Computed values

Calculations on aqueous-phase [Ru(NO3)2(H2O)4] (octahedral, singlet, ligand bound by 2 O; ligand, in any protonation state: nitrate) with ωB97M-V/SMD//B3LYP-D4 with no outer waters yield a Wiberg bond order from Ru to the ligand's O of 0.34, a lowest Wiberg bond order from Ru to water of 0.28 and a highest Wiberg bond order from Ru to water of 0.30.